GGA-PBEsol gives the (11-20) surface plane of C1 Ta1 W1 in P3m1, no. 156 (7.7 Å thin film) a surface energy of 3.84 J m⁻². PET-OMat-S (machine-learned potential) predicts that the (001) surface of CoTa2O6 in P42/mnm (18.0 Å film) has a surface energy of 1.88 J m⁻².